DFT results

compound  space group  system  functional  min. optical phonon freq. at Γ (imag. as negative) [cm-1]
ordered In0.6Ga0.4P0.8Sb0.2  #160  +1.6% biaxial strain in the (0001) plane  DFT (PBEsol)  28.64